First-principles data

Crystal & Symmetry & Theory & Calculated electronic band gap [eV] \\
\hline
orthorhombic rhodium palladium germanide RhPdGe & Pnma & r²SCAN & 0.00 \\